DFT results

solid Fe(C9H11O)(C5H5) (C9H11O has SMILES CCCC([O-])=C1C=CC=C1) (molecular crystal, space group P212121, 4 formula units per primitive cell) was studied in rev-vdW-DF2, where its mean Fe-C bond length equals 2.036 angstrom, its closest approach of carbon and hydrogen atoms in different molecules equals 2.64 angstrom, its closest approach of oxygen and hydrogen atoms in different molecules equals 2.44 angstrom, its shortest intermolecular H···H distance equals 2.23 angstrom and its closest approach of iron and carbon atoms in different molecules equals 4.17 angstrom.